Relaxed structures from a DFT study of interstitial H at the Σ5 (310)[001] symmetric tilt grain boundary in fcc Cu; one H atom per 0.20 nm² of boundary, pulled along its normal at 0 K with the lateral lattice held, 40-site bicrystal 3.6 Å across at its narrowest with boundaries 12 Å apart

They can include metastable forms, forms that only their symmetry keeps from distorting, and reference structures, such as a clean host or a free molecule. Many lattices were held, and may come from another functional. Learned potentials proposed many of the starting structures, and made any amorphous part.

A periodic cell (40 Cu and 2 H atoms), relaxed in r2SCAN with the lattice held, which leaves a compressive stress of 0.6 GPa along z:
42
Lattice="3.5828 0 0 0 5.6649 0 0 0 23.3143" pbc="T T T"
H 2.688 0.742 0.004
Cu 0.897 0.876 0.005
Cu 2.688 4.601 0.016
Cu 0.895 3.163 1.169
Cu 2.686 1.445 1.634
Cu 0.894 5.382 2.168
Cu 2.685 3.723 2.74
Cu 0.894 1.975 3.319
Cu 2.685 0.285 3.868
Cu 0.893 4.252 4.432
Cu 2.684 2.55 4.992
Cu 0.893 0.845 5.559
Cu 2.684 4.812 6.111
Cu 0.893 3.107 6.678
Cu 2.684 1.405 7.237
Cu 0.893 5.371 7.801
Cu 2.684 3.68 8.353
Cu 0.893 1.934 8.931
Cu 2.684 0.275 9.498
Cu 0.894 4.211 10.036
Cu 2.684 2.492 10.504
Cu 0.895 1.066 11.683
Cu 2.687 4.791 11.661
H 0.895 4.925 11.659
Cu 2.688 2.507 12.827
Cu 0.897 4.225 13.29
Cu 2.689 0.287 13.823
Cu 0.897 1.946 14.397
Cu 2.689 3.694 14.976
Cu 0.898 5.383 15.525
Cu 2.69 1.415 16.089
Cu 0.899 3.117 16.649
Cu 2.69 4.822 17.216
Cu 0.899 0.855 17.768
Cu 2.69 2.56 18.335
Cu 0.899 4.261 18.894
Cu 2.69 0.295 19.458
Cu 0.899 1.984 20.009
Cu 2.69 3.732 20.588
Cu 0.898 5.39 21.156
Cu 2.689 1.454 21.694
Cu 0.898 3.172 22.161

A periodic cell (40 Cu and 2 H atoms), relaxed in r2SCAN with the lattice held, which leaves a tensile stress of 4.9 GPa along z:
42
Lattice="3.5828 0 0 0 5.6649 0 0 0 24.0137" pbc="T T T"
H 2.687 0.713 0.004
Cu 0.896 0.813 0.006
Cu 2.687 4.555 0.024
Cu 0.895 3.116 1.198
Cu 2.687 1.386 1.689
Cu 0.895 5.341 2.248
Cu 2.687 3.676 2.832
Cu 0.895 1.946 3.415
Cu 2.687 0.258 3.99
Cu 0.895 4.232 4.57
Cu 2.686 2.536 5.145
Cu 0.895 0.84 5.724
Cu 2.686 4.813 6.298
Cu 0.895 3.116 6.878
Cu 2.687 1.421 7.452
Cu 0.895 5.394 8.032
Cu 2.687 3.706 8.609
Cu 0.895 1.977 9.192
Cu 2.687 0.312 9.771
Cu 0.895 4.266 10.333
Cu 2.687 2.535 10.828
Cu 0.896 1.107 12.025
Cu 2.687 4.849 12.014
H 0.895 4.948 12.012
Cu 2.687 2.544 13.204
Cu 0.896 4.274 13.697
Cu 2.687 0.32 14.256
Cu 0.896 1.985 14.839
Cu 2.687 3.715 15.421
Cu 0.896 5.403 15.997
Cu 2.687 1.429 16.577
Cu 0.896 3.125 17.152
Cu 2.687 4.822 17.731
Cu 0.896 0.849 18.304
Cu 2.687 2.545 18.884
Cu 0.896 4.241 19.459
Cu 2.687 0.268 20.038
Cu 0.896 1.957 20.616
Cu 2.687 3.685 21.198
Cu 0.896 5.351 21.777
Cu 2.687 1.397 22.34
Cu 0.896 3.129 22.835

A periodic cell (40 Cu and 2 H atoms), relaxed in r2SCAN with the lattice held, which leaves a tensile stress of 8.6 GPa along z:
42
Lattice="3.5828 0 0 0 5.6649 0 0 0 24.7131" pbc="T T T"
Cu 2.692 4.473 0.419
Cu 0.9 2.881 1.234
Cu 2.691 1.159 1.729
Cu 0.9 5.138 2.306
Cu 2.691 3.453 2.923
Cu 0.899 1.735 3.507
Cu 2.691 0.052 4.099
Cu 0.899 4.029 4.691
Cu 2.69 2.34 5.283
Cu 0.899 0.645 5.87
Cu 2.69 4.618 6.466
Cu 0.898 2.936 7.059
Cu 2.69 1.251 7.631
Cu 0.898 5.21 8.226
Cu 2.69 3.521 8.876
Cu 0.898 1.835 9.422
Cu 2.689 0.149 9.921
Cu 0.898 4.116 10.657
Cu 2.69 2.33 11.184
H 0.898 5.048 12.257
Cu 2.69 5.024 12.295
Cu 0.9 1.201 12.778
Cu 2.691 2.79 13.589
Cu 0.9 4.511 14.085
Cu 2.691 0.533 14.662
Cu 0.899 2.218 15.279
Cu 2.691 3.935 15.863
Cu 0.899 5.619 16.455
Cu 2.691 1.642 17.048
Cu 0.899 3.331 17.64
Cu 2.69 5.026 18.225
Cu 0.899 1.053 18.823
Cu 2.69 2.735 19.417
Cu 0.899 4.421 19.987
Cu 2.69 0.462 20.582
Cu 0.899 2.15 21.232
Cu 2.691 3.838 21.781
Cu 0.899 5.523 22.278
Cu 2.69 1.555 23.012
Cu 0.899 3.338 23.542
H 2.69 0.626 24.614
Cu 0.899 0.653 24.652

A periodic cell (40 Cu and 2 H atoms), relaxed in r2SCAN with the lattice held, which leaves a tensile stress of 12.3 GPa along z:
42
Lattice="3.5828 0 0 0 5.6649 0 0 0 25.4126" pbc="T T T"
Cu 2.69 4.486 0.492
Cu 0.898 2.882 1.277
Cu 2.689 1.158 1.786
Cu 0.897 5.144 2.389
Cu 2.689 3.454 3.013
Cu 0.897 1.745 3.606
Cu 2.688 0.064 4.22
Cu 0.897 4.043 4.827
Cu 2.688 2.358 5.433
Cu 0.897 0.668 6.031
Cu 2.688 4.645 6.645
Cu 0.897 2.967 7.254
Cu 2.688 1.283 7.838
Cu 0.897 5.246 8.445
Cu 2.688 3.557 9.122
Cu 0.898 1.879 9.669
Cu 2.689 0.191 10.184
Cu 0.898 4.168 10.923
Cu 2.69 2.368 11.509
Cu 2.691 5.025 12.626
H 0.9 5.068 12.591
Cu 0.902 1.186 13.197
Cu 2.694 2.789 13.983
Cu 0.902 4.514 14.493
Cu 2.694 0.528 15.095
Cu 0.903 2.217 15.719
Cu 2.694 3.927 16.312
Cu 0.903 5.609 16.926
Cu 2.695 1.629 17.533
Cu 0.904 3.314 18.139
Cu 2.695 5.005 18.737
Cu 0.903 1.028 19.352
Cu 2.695 2.705 19.96
Cu 0.904 4.39 20.545
Cu 2.695 0.427 21.151
Cu 0.903 2.116 21.83
Cu 2.694 3.794 22.375
Cu 0.903 5.482 22.89
Cu 2.693 1.506 23.632
Cu 0.902 3.308 24.216
Cu 0.899 0.645 25.332
H 2.692 0.608 25.297

A periodic cell (40 Cu and 2 H atoms), relaxed in r2SCAN with the lattice held, which leaves a tensile stress of 15.2 GPa along z:
42
Lattice="3.5828 0 0 0 5.6649 0 0 0 26.112" pbc="T T T"
Cu 2.692 4.546 0.588
Cu 0.9 2.918 1.329
Cu 2.691 1.197 1.871
Cu 0.9 5.184 2.482
Cu 2.691 3.49 3.112
Cu 0.9 1.785 3.719
Cu 2.692 0.102 4.349
Cu 0.9 4.083 4.967
Cu 2.692 2.399 5.586
Cu 0.901 0.71 6.197
Cu 2.692 4.69 6.823
Cu 0.901 3.015 7.445
Cu 2.693 1.33 8.045
Cu 0.903 5.294 8.662
Cu 2.695 3.604 9.363
Cu 0.904 1.933 9.907
Cu 2.695 0.243 10.435
Cu 0.904 4.224 11.186
Cu 2.697 2.416 11.823
H 0.906 5.093 12.889
Cu 2.697 4.995 12.962
Cu 0.908 1.127 13.642
Cu 2.699 2.755 14.384
Cu 0.908 4.477 14.925
Cu 2.7 0.489 15.538
Cu 0.909 2.183 16.168
Cu 2.7 3.887 16.773
Cu 0.909 5.57 17.403
Cu 2.7 1.588 18.022
Cu 0.908 3.272 18.641
Cu 2.699 4.961 19.252
Cu 0.908 0.981 19.878
Cu 2.699 2.656 20.499
Cu 0.907 4.34 21.099
Cu 2.698 0.376 21.716
Cu 0.906 2.065 22.417
Cu 2.697 3.737 22.961
Cu 0.905 5.426 23.49
Cu 2.696 1.445 24.24
Cu 0.905 3.252 24.878
H 2.692 0.579 25.94
Cu 0.901 0.679 26.018

A periodic cell (40 Cu and 2 H atoms), relaxed in r2SCAN with the lattice held, which leaves a tensile stress of 13.1 GPa along z:
42
Lattice="3.5828 0 0 0 5.6649 0 0 0 26.8114" pbc="T T T"
Cu 0.902 0.959 0.109
Cu 2.694 4.983 0.971
Cu 0.903 3.262 1.538
Cu 2.694 1.599 2.109
Cu 0.903 5.571 2.703
Cu 2.694 3.873 3.312
Cu 0.903 2.169 3.931
Cu 2.694 0.488 4.539
Cu 0.903 4.476 5.143
Cu 2.694 2.792 5.741
Cu 0.903 1.098 6.361
Cu 2.695 5.079 6.976
Cu 0.903 3.407 7.574
Cu 2.695 1.722 8.159
Cu 0.904 0.012 8.798
Cu 2.695 4.004 9.45
Cu 0.904 2.317 9.982
Cu 2.695 0.625 10.51
Cu 0.904 4.639 11.367
Cu 2.696 2.86 11.732
H 0.903 5.126 13.092
Cu 2.695 4.712 13.515
Cu 0.905 0.687 14.378
Cu 2.697 2.409 14.947
Cu 0.906 4.071 15.516
Cu 2.697 0.1 16.11
Cu 0.906 1.798 16.719
Cu 2.698 3.501 17.339
Cu 0.907 5.183 17.946
Cu 2.698 1.195 18.55
Cu 0.907 2.879 19.148
Cu 2.699 4.574 19.768
Cu 0.907 0.593 20.383
Cu 2.699 2.265 20.982
Cu 0.907 3.951 21.567
Cu 2.699 5.661 22.205
Cu 0.907 1.669 22.857
Cu 2.699 3.357 23.39
Cu 0.907 5.049 23.917
Cu 2.699 1.034 24.773
Cu 0.907 2.814 25.141
H 2.694 0.546 26.498

A periodic cell (40 Cu and 2 H atoms), relaxed in r2SCAN with the lattice held, which leaves a tensile stress of 12.3 GPa along z:
42
Lattice="3.5828 0 0 0 5.6649 0 0 0 27.5109" pbc="T T T"
Cu 0.928 1.053 0.198
Cu 2.717 5.219 1.164
Cu 0.925 3.494 1.785
Cu 2.718 1.832 2.276
Cu 0.925 0.149 2.877
Cu 2.717 4.11 3.5
Cu 0.926 2.398 4.119
Cu 2.717 0.724 4.714
Cu 0.926 4.714 5.313
Cu 2.718 3.03 5.91
Cu 0.926 1.333 6.531
Cu 2.718 5.317 7.142
Cu 0.926 3.645 7.733
Cu 2.718 1.961 8.314
Cu 0.926 0.25 8.96
Cu 2.717 4.253 9.584
Cu 0.926 2.55 10.121
Cu 2.717 0.853 10.66
Cu 0.926 4.866 11.592
Cu 2.716 3.124 11.805
H 0.912 5.076 13.458
Cu 2.674 4.599 13.969
Cu 0.885 0.45 14.912
Cu 2.676 2.175 15.532
Cu 0.883 3.836 16.022
Cu 2.676 5.52 16.626
Cu 0.884 1.558 17.247
Cu 2.675 3.269 17.867
Cu 0.883 4.943 18.461
Cu 2.675 0.952 19.061
Cu 0.883 2.636 19.656
Cu 2.674 4.333 20.278
Cu 0.883 0.349 20.888
Cu 2.675 2.021 21.48
Cu 0.883 3.705 22.062
Cu 2.675 5.415 22.706
Cu 0.883 1.411 23.33
Cu 2.675 3.115 23.868
Cu 0.883 4.812 24.407
Cu 2.675 0.798 25.34
Cu 0.885 2.539 25.55
H 2.695 0.587 27.213

A periodic cell (40 Cu and 2 H atoms), relaxed in r2SCAN with the lattice held, which leaves a tensile stress of 16.1 GPa along z:
42
Lattice="3.5828 0 0 0 5.6649 0 0 0 26.4617" pbc="T T T"
Cu 2.691 4.616 0.667
Cu 0.9 2.96 1.361
Cu 2.691 1.249 1.944
Cu 0.899 5.232 2.54
Cu 2.691 3.538 3.169
Cu 0.899 1.834 3.789
Cu 2.69 0.148 4.423
Cu 0.899 4.132 5.042
Cu 2.69 2.448 5.666
Cu 0.899 0.758 6.284
Cu 2.691 4.739 6.913
Cu 0.9 3.066 7.537
Cu 2.691 1.38 8.143
Cu 0.901 5.343 8.766
Cu 2.693 3.655 9.471
Cu 0.902 1.985 10.014
Cu 2.694 0.296 10.547
Cu 0.904 4.28 11.307
Cu 2.696 2.479 11.949
H 0.907 5.117 12.984
Cu 2.698 4.951 13.143
Cu 0.912 1.049 13.901
Cu 2.703 2.706 14.592
Cu 0.912 4.416 15.176
Cu 2.704 0.434 15.771
Cu 0.912 2.128 16.401
Cu 2.704 3.833 17.022
Cu 0.913 5.519 17.655
Cu 2.704 1.536 18.274
Cu 0.913 3.22 18.898
Cu 2.705 4.91 19.517
Cu 0.913 0.931 20.146
Cu 2.705 2.604 20.769
Cu 0.913 4.29 21.376
Cu 2.704 0.327 21.999
Cu 0.913 2.015 22.705
Cu 2.704 3.685 23.246
Cu 0.912 5.374 23.779
Cu 2.703 1.39 24.539
Cu 0.913 3.192 25.185
H 2.696 0.552 26.216
Cu 0.904 0.716 26.373

A periodic cell (40 Cu and 2 H atoms), relaxed in r2SCAN with the lattice held, which leaves a tensile stress of 14.9 GPa along z:
42
Lattice="3.5828 0 0 0 5.6649 0 0 0 26.6366" pbc="T T T"
Cu 0.907 0.829 -0.001
Cu 2.7 4.802 0.833
Cu 0.909 3.103 1.411
Cu 2.7 1.425 2.026
Cu 0.909 5.396 2.614
Cu 2.701 3.702 3.229
Cu 0.909 2.003 3.852
Cu 2.701 0.318 4.474
Cu 0.91 4.305 5.088
Cu 2.701 2.622 5.697
Cu 0.91 0.931 6.318
Cu 2.701 4.912 6.94
Cu 0.91 3.241 7.554
Cu 2.701 1.555 8.148
Cu 0.91 5.515 8.781
Cu 2.701 3.833 9.462
Cu 0.91 2.158 9.999
Cu 2.701 0.469 10.528
Cu 0.91 4.471 11.327
Cu 2.702 2.683 11.844
H 0.906 5.14 13.011
Cu 2.699 4.827 13.325
Cu 0.909 0.848 14.17
Cu 2.701 2.553 14.743
Cu 0.91 4.231 15.36
Cu 2.701 0.26 15.949
Cu 0.91 1.955 16.56
Cu 2.701 3.655 17.185
Cu 0.91 5.342 17.808
Cu 2.701 1.355 18.42
Cu 0.91 3.039 19.029
Cu 2.702 4.731 19.65
Cu 0.91 0.752 20.273
Cu 2.702 2.424 20.886
Cu 0.91 4.11 21.48
Cu 2.702 0.151 22.112
Cu 0.91 1.835 22.794
Cu 2.702 3.511 23.332
Cu 0.91 5.2 23.86
Cu 2.701 1.2 24.652
Cu 0.911 2.991 25.182
H 2.698 0.526 26.332

A periodic cell (40 Cu and 2 H atoms), relaxed in PBEsol with the lattice held, which leaves a compressive stress of 0.6 GPa along z:
42
Lattice="3.5692 0 0 0 5.6434 0 0 0 23.2259" pbc="T T T"
H 2.682 0.732 -0.002
Cu 0.897 0.87 -0.002
Cu 2.681 4.581 -0.001
Cu 0.897 3.147 1.155
Cu 2.682 1.441 1.618
Cu 0.896 5.361 2.147
Cu 2.681 3.709 2.721
Cu 0.897 1.968 3.3
Cu 2.681 0.285 3.844
Cu 0.897 4.237 4.406
Cu 2.682 2.541 4.966
Cu 0.897 0.841 5.531
Cu 2.682 4.794 6.08
Cu 0.897 3.095 6.644
Cu 2.681 1.399 7.204
Cu 0.897 5.35 7.766
Cu 2.682 3.667 8.311
Cu 0.897 1.926 8.889
Cu 2.681 0.274 9.462
Cu 0.897 4.194 9.992
Cu 2.681 2.488 10.455
Cu 0.897 1.056 11.615
Cu 2.681 4.768 11.611
H 0.896 4.906 11.611
Cu 2.682 2.49 12.769
Cu 0.897 4.196 13.231
Cu 2.681 0.276 13.76
Cu 0.897 1.928 14.334
Cu 2.681 3.669 14.913
Cu 0.896 5.352 15.457
Cu 2.681 1.4 16.019
Cu 0.896 3.096 16.579
Cu 2.681 4.796 17.143
Cu 0.897 0.843 17.692
Cu 2.681 2.542 18.258
Cu 0.897 4.238 18.817
Cu 2.681 0.286 19.379
Cu 0.896 1.969 19.923
Cu 2.681 3.711 20.502
Cu 0.897 5.362 21.077
Cu 2.682 1.442 21.605
Cu 0.897 3.148 22.068

A periodic cell (40 Cu and 2 H atoms), relaxed in PBEsol with the lattice held, which leaves a tensile stress of 5.0 GPa along z:
42
Lattice="3.5692 0 0 0 5.6434 0 0 0 23.9227" pbc="T T T"
H 2.673 0.715 0.006
Cu 0.889 0.809 0.005
Cu 0.889 3.121 1.179
Cu 2.673 1.4 1.674
Cu 0.888 5.336 2.231
Cu 2.673 3.678 2.811
Cu 0.889 1.956 3.393
Cu 2.673 0.273 3.966
Cu 0.889 4.231 4.543
Cu 2.673 2.541 5.117
Cu 0.889 0.85 5.695
Cu 2.673 4.808 6.265
Cu 0.888 3.117 6.843
Cu 2.673 1.426 7.418
Cu 0.888 5.385 7.995
Cu 2.673 3.703 8.565
Cu 0.889 1.979 9.149
Cu 2.673 0.32 9.735
Cu 0.889 4.258 10.286
Cu 2.673 2.537 10.777
Cu 0.889 1.098 11.957
Cu 2.673 4.83 11.96
H 0.888 4.926 11.962
Cu 2.673 2.53 13.143
Cu 0.889 4.249 13.634
Cu 2.673 0.311 14.187
Cu 0.889 1.968 14.772
Cu 2.673 3.691 15.355
Cu 0.889 5.372 15.926
Cu 2.673 1.413 16.503
Cu 0.889 3.102 17.078
Cu 2.673 4.792 17.657
Cu 0.889 0.833 18.226
Cu 2.673 2.523 18.804
Cu 0.889 4.213 19.379
Cu 2.673 0.253 19.958
Cu 0.889 1.934 20.525
Cu 2.673 3.658 21.11
Cu 0.889 5.315 21.7
Cu 2.673 1.376 22.249
Cu 0.889 3.094 22.736
Cu 2.673 4.543 23.886

A periodic cell (40 Cu and 2 H atoms), relaxed in PBEsol with the lattice held, which leaves a tensile stress of 9.1 GPa along z:
42
Lattice="3.5692 0 0 0 5.6434 0 0 0 24.6194" pbc="T T T"
H 2.672 0.621 0.098
Cu 0.887 0.666 0.062
Cu 0.886 3.291 1.176
Cu 2.671 1.529 1.703
Cu 0.886 5.479 2.411
Cu 2.671 3.805 2.919
Cu 0.886 2.119 3.477
Cu 2.671 0.437 4.115
Cu 0.886 4.385 4.708
Cu 2.671 2.705 5.279
Cu 0.886 1.027 5.872
Cu 2.671 4.986 6.468
Cu 0.886 3.297 7.051
Cu 2.671 1.613 7.643
Cu 0.887 5.576 8.234
Cu 2.671 3.898 8.821
Cu 0.887 2.188 9.407
Cu 2.672 0.51 10.026
Cu 0.887 4.472 10.597
Cu 2.672 2.76 11.087
Cu 0.888 1.177 11.929
H 0.886 5.013 12.408
Cu 2.672 4.975 12.373
Cu 2.673 2.337 13.486
Cu 0.888 4.102 14.011
Cu 2.673 0.153 14.724
Cu 0.888 1.828 15.232
Cu 2.673 3.513 15.787
Cu 0.888 5.196 16.427
Cu 2.673 1.249 17.019
Cu 0.888 2.929 17.591
Cu 2.672 4.607 18.184
Cu 0.888 0.648 18.778
Cu 2.672 2.337 19.362
Cu 0.887 4.022 19.954
Cu 2.671 0.059 20.546
Cu 0.887 1.737 21.132
Cu 2.671 3.449 21.718
Cu 0.887 5.125 22.338
Cu 2.671 1.164 22.906
Cu 0.887 2.878 23.396
Cu 2.671 4.457 24.248

A periodic cell (40 Cu and 2 H atoms), relaxed in PBEsol with the lattice held, which leaves a tensile stress of 12.9 GPa along z:
42
Lattice="3.5692 0 0 0 5.6434 0 0 0 25.3162" pbc="T T T"
Cu 0.886 0.643 0.079
H 2.67 0.6 0.102
Cu 0.886 3.285 1.192
Cu 2.67 1.499 1.771
Cu 0.886 5.46 2.502
Cu 2.67 3.779 3.019
Cu 0.886 2.104 3.574
Cu 2.67 0.42 4.243
Cu 0.886 4.369 4.846
Cu 2.67 2.691 5.433
Cu 0.886 1.017 6.039
Cu 2.671 4.979 6.652
Cu 0.886 3.293 7.247
Cu 2.67 1.613 7.854
Cu 0.886 5.577 8.46
Cu 2.67 3.901 9.069
Cu 0.886 2.198 9.662
Cu 2.67 0.515 10.289
Cu 0.886 4.485 10.889
Cu 2.671 2.768 11.391
Cu 0.886 1.171 12.2
Cu 2.671 4.988 12.737
H 0.887 5.025 12.761
Cu 2.67 2.341 13.85
Cu 0.886 4.127 14.429
Cu 2.67 0.167 15.161
Cu 0.885 1.848 15.679
Cu 2.67 3.523 16.232
Cu 0.886 5.207 16.901
Cu 2.671 1.257 17.505
Cu 0.886 2.936 18.09
Cu 2.671 4.61 18.698
Cu 0.886 0.649 19.31
Cu 2.671 2.334 19.906
Cu 0.886 4.014 20.512
Cu 2.671 0.051 21.118
Cu 0.886 1.726 21.728
Cu 2.671 3.43 22.319
Cu 0.886 5.112 22.948
Cu 2.671 1.143 23.546
Cu 0.886 2.86 24.049
Cu 2.671 4.457 24.859

A periodic cell (40 Cu and 2 H atoms), relaxed in PBEsol with the lattice held, which leaves a tensile stress of 16.0 GPa along z:
42
Lattice="3.5692 0 0 0 5.6434 0 0 0 26.013" pbc="T T T"
Cu 0.889 0.648 0.097
H 2.674 0.592 0.118
Cu 0.889 3.288 1.213
Cu 2.674 1.485 1.844
Cu 0.889 5.449 2.597
Cu 2.673 3.762 3.123
Cu 0.889 2.094 3.678
Cu 2.674 0.408 4.372
Cu 0.889 4.357 4.986
Cu 2.674 2.678 5.588
Cu 0.889 1.005 6.209
Cu 2.674 4.967 6.835
Cu 0.889 3.284 7.444
Cu 2.674 1.604 8.063
Cu 0.889 5.568 8.683
Cu 2.674 3.891 9.313
Cu 0.889 2.193 9.912
Cu 2.674 0.505 10.546
Cu 0.889 4.478 11.171
Cu 2.674 2.757 11.69
Cu 0.889 1.141 12.467
H 0.888 5.036 13.124
Cu 2.673 4.975 13.104
Cu 2.674 2.34 14.219
Cu 0.889 4.143 14.85
Cu 2.674 0.179 15.602
Cu 0.889 1.865 16.129
Cu 2.673 3.534 16.682
Cu 0.89 5.22 17.378
Cu 2.674 1.271 17.992
Cu 0.889 2.949 18.592
Cu 2.674 4.622 19.215
Cu 0.889 0.66 19.839
Cu 2.674 2.343 20.45
Cu 0.89 4.023 21.068
Cu 2.674 0.059 21.688
Cu 0.89 1.735 22.318
Cu 2.674 3.434 22.917
Cu 0.889 5.122 23.551
Cu 2.674 1.149 24.176
Cu 0.89 2.869 24.696
Cu 2.674 4.486 25.47

A periodic cell (40 Cu and 2 H atoms), relaxed in PBEsol with the lattice held, which leaves a tensile stress of 17.9 GPa along z:
42
Lattice="3.5692 0 0 0 5.6434 0 0 0 26.7098" pbc="T T T"
Cu 0.889 0.713 0.098
H 2.673 0.547 0.256
Cu 0.89 3.2 1.274
Cu 2.674 1.399 1.94
Cu 0.89 5.365 2.707
Cu 2.674 3.676 3.247
Cu 0.89 2.011 3.798
Cu 2.674 0.326 4.505
Cu 0.89 4.274 5.131
Cu 2.674 2.591 5.743
Cu 0.89 0.92 6.376
Cu 2.674 4.882 7.008
Cu 0.89 3.198 7.629
Cu 2.674 1.517 8.26
Cu 0.89 5.482 8.886
Cu 2.674 3.801 9.525
Cu 0.89 2.104 10.147
Cu 2.674 0.416 10.783
Cu 0.89 4.383 11.386
Cu 2.674 2.678 11.97
Cu 0.89 1.017 12.675
Cu 2.674 4.908 13.452
H 0.89 5.07 13.612
Cu 2.674 2.416 14.627
Cu 0.889 4.217 15.294
Cu 2.674 0.253 16.062
Cu 0.889 1.941 16.601
Cu 2.674 3.607 17.152
Cu 0.889 5.291 17.86
Cu 2.674 1.344 18.485
Cu 0.889 3.027 19.098
Cu 2.674 4.699 19.73
Cu 0.889 0.736 20.363
Cu 2.674 2.42 20.984
Cu 0.889 4.1 21.614
Cu 2.674 0.135 22.24
Cu 0.889 1.817 22.879
Cu 2.674 3.514 23.501
Cu 0.889 5.202 24.136
Cu 2.674 1.235 24.742
Cu 0.889 2.941 25.325
Cu 2.674 4.602 26.028

A periodic cell (40 Cu and 2 H atoms), relaxed in PBEsol with the lattice held, which leaves a tensile stress of 13.3 GPa along z:
42
Lattice="3.5692 0 0 0 5.6434 0 0 0 27.0581" pbc="T T T"
H 2.673 0.59 0.289
Cu 0.889 2.699 1.765
Cu 2.673 0.938 2.069
Cu 0.889 4.94 2.94
Cu 2.673 3.25 3.483
Cu 0.889 1.558 4.017
Cu 2.674 5.536 4.652
Cu 0.889 3.832 5.288
Cu 2.673 2.149 5.871
Cu 0.889 0.478 6.467
Cu 2.674 4.442 7.077
Cu 0.889 2.751 7.692
Cu 2.674 1.069 8.289
Cu 0.889 5.039 8.892
Cu 2.674 3.365 9.491
Cu 0.889 1.664 10.104
Cu 2.674 5.608 10.718
Cu 0.889 3.925 11.328
Cu 2.673 2.264 11.84
Cu 0.889 0.54 12.434
Cu 2.674 4.619 13.374
H 0.889 5.032 13.814
Cu 2.673 2.967 15.372
Cu 0.889 4.718 15.628
Cu 2.673 0.704 16.529
Cu 0.888 2.394 17.075
Cu 2.673 4.087 17.612
Cu 0.889 0.102 18.241
Cu 2.673 1.801 18.879
Cu 0.889 3.48 19.463
Cu 2.673 5.146 20.058
Cu 0.889 1.178 20.669
Cu 2.673 2.865 21.285
Cu 0.889 4.542 21.88
Cu 2.673 0.568 22.483
Cu 0.889 2.239 23.086
Cu 2.674 3.934 23.697
Cu 0.889 5.628 24.307
Cu 2.673 1.667 24.917
Cu 0.889 3.323 25.448
Cu 2.673 5.037 26.025
Cu 0.888 0.991 26.915

A periodic cell (40 Cu and 2 H atoms), relaxed in PBEsol with the lattice held, which leaves a tensile stress of 14.1 GPa along z:
42
Lattice="3.5692 0 0 0 5.6434 0 0 0 26.884" pbc="T T T"
H 2.664 0.566 0.285
Cu 0.884 2.781 1.695
Cu 2.669 1.014 2.043
Cu 0.884 5.018 2.9
Cu 2.669 3.33 3.44
Cu 0.884 1.646 3.974
Cu 2.669 5.623 4.623
Cu 0.884 3.922 5.258
Cu 2.669 2.242 5.844
Cu 0.884 0.574 6.445
Cu 2.669 4.539 7.06
Cu 0.884 2.852 7.676
Cu 2.669 1.173 8.276
Cu 0.884 5.144 8.882
Cu 2.669 3.47 9.491
Cu 0.884 1.774 10.105
Cu 2.669 0.08 10.716
Cu 0.884 4.039 11.324
Cu 2.668 2.376 11.873
Cu 0.884 0.661 12.448
Cu 2.668 4.679 13.336
H 0.88 5.053 13.727
Cu 2.668 2.831 15.13
Cu 0.883 4.599 15.483
Cu 2.668 0.595 16.335
Cu 0.883 2.284 16.876
Cu 2.668 3.968 17.412
Cu 0.883 5.636 18.059
Cu 2.667 1.693 18.694
Cu 0.883 3.374 19.28
Cu 2.667 5.043 19.881
Cu 0.883 1.078 20.496
Cu 2.667 2.766 21.112
Cu 0.883 4.445 21.712
Cu 2.667 0.474 22.318
Cu 0.883 2.15 22.927
Cu 2.667 3.846 23.541
Cu 0.883 5.54 24.152
Cu 2.667 1.582 24.758
Cu 0.883 3.244 25.309
Cu 2.667 4.962 25.884
Cu 0.883 0.941 26.776

A periodic cell (40 Cu and 2 H atoms), relaxed in RPBE with the lattice held, which leaves a compressive stress of 0.3 GPa along z:
42
Lattice="3.6801 0 0 0 5.8187 0 0 0 23.9472" pbc="T T T"
H 2.761 0.764 0.002
Cu 0.921 0.897 0.003
Cu 2.76 4.736 0.003
Cu 0.92 3.252 1.197
Cu 2.761 1.482 1.668
Cu 0.921 5.529 2.228
Cu 2.761 3.821 2.812
Cu 0.921 2.028 3.401
Cu 2.761 0.294 3.97
Cu 0.921 4.367 4.549
Cu 2.761 2.619 5.124
Cu 0.921 0.869 5.706
Cu 2.761 4.943 6.274
Cu 0.921 3.193 6.855
Cu 2.761 1.445 7.43
Cu 0.921 5.518 8.01
Cu 2.761 3.784 8.577
Cu 0.921 1.99 9.167
Cu 2.76 0.283 9.752
Cu 0.921 4.329 10.311
Cu 2.761 2.561 10.781
Cu 0.921 1.074 11.965
Cu 2.761 4.913 11.978
H 0.92 5.045 11.979
Cu 2.761 2.554 13.169
Cu 0.921 4.323 13.642
Cu 2.761 0.279 14.204
Cu 0.921 1.986 14.786
Cu 2.761 3.779 15.374
Cu 0.921 5.514 15.944
Cu 2.761 1.442 16.523
Cu 0.921 3.19 17.098
Cu 2.761 4.94 17.679
Cu 0.921 0.867 18.247
Cu 2.761 2.617 18.828
Cu 0.921 4.365 19.404
Cu 2.761 0.292 19.983
Cu 0.921 2.027 20.551
Cu 2.761 3.821 21.14
Cu 0.921 5.528 21.724
Cu 2.761 1.482 22.284
Cu 0.921 3.251 22.756

A periodic cell (40 Cu and 2 H atoms), relaxed in RPBE with the lattice held, which leaves a tensile stress of 3.9 GPa along z:
42
Lattice="3.6801 0 0 0 5.8187 0 0 0 24.6656" pbc="T T T"
H 2.758 0.737 0.004
Cu 0.919 0.838 0.003
Cu 2.76 4.695 -0.001
Cu 0.919 3.212 1.224
Cu 2.759 1.428 1.723
Cu 0.919 5.493 2.309
Cu 2.759 3.779 2.904
Cu 0.919 2.005 3.497
Cu 2.759 0.271 4.093
Cu 0.919 4.351 4.688
Cu 2.759 2.609 5.279
Cu 0.919 0.867 5.874
Cu 2.759 4.947 6.464
Cu 0.919 3.206 7.058
Cu 2.759 1.463 7.65
Cu 0.919 5.543 8.245
Cu 2.759 3.81 8.841
Cu 0.919 2.036 9.432
Cu 2.759 0.321 10.03
Cu 0.919 4.386 10.614
Cu 2.759 2.602 11.113
Cu 0.919 1.115 12.334
Cu 2.759 4.973 12.336
H 0.92 5.073 12.335
Cu 2.758 2.597 13.557
Cu 0.918 4.381 14.056
Cu 2.758 0.317 14.643
Cu 0.918 2.031 15.238
Cu 2.758 3.806 15.83
Cu 0.918 5.539 16.426
Cu 2.758 1.46 17.021
Cu 0.918 3.203 17.612
Cu 2.758 4.944 18.207
Cu 0.918 0.866 18.797
Cu 2.758 2.607 19.391
Cu 0.918 4.35 19.983
Cu 2.758 0.271 20.578
Cu 0.918 2.004 21.173
Cu 2.758 3.779 21.766
Cu 0.918 5.493 22.361
Cu 2.758 1.429 22.948
Cu 0.918 3.212 23.446
